K2CdO2 (Pbcn) by r2SCAN -> theoretical band gap Eg 1.83 eV
CaBeF4 (I41/a) by r2SCAN -> theoretical band gap Eg 9.06 eV
Br4 Li1 Na1 Zn1 (I-4) by G0W0 with spin-orbit coupling -> theoretical band gap Eg 6.29 eV
zinc telluride (F-43m) by r2SCAN -> theoretical band gap Eg 1.77 eV [measured: band gap = 2.26 eV (bulk)]
Cu6GeWS8 (F-43m) by r2SCAN -> theoretical band gap Eg 0.83 eV
Mg2 Sb2 Sr1 (P-3m1) by HSE06 -> theoretical band gap Eg 1.50 eV
Be1 O4 Rh2 (Fd-3m) by GW (G0W0@r2SCAN) -> theoretical band gap Eg 2.67 eV
Ba1 Ge1 H1 In1 (P3m1) by HSE06 -> theoretical band gap Eg 0.86 eV